First-principles data

Task: estimate the PBE result for As substituting for S in spinel CuTi2S4 in Fd-3m (12.5% As) (remark: doubtful).
Answer: density of states within about 0.4 eV of the Fermi level 0.403 states/eV per atom

Q: What does r2SCAN+rVV10 give for rhombohedral TiCrI6 in R3 (remark: doubtful: it includes the strain energy of another functional's geometry)?
A: The formation energy is -1.1 eV per atom.